Computed values

1. orthorhombic K4Li2AlGaP4 (space group I222, #23), -1.5% biaxial strain in the (001) plane: PBEsol calculated band gap 1.74 eV
2. Mn2NbTe4 (space group C2/m): r2SCAN calculated band gap 0.00 eV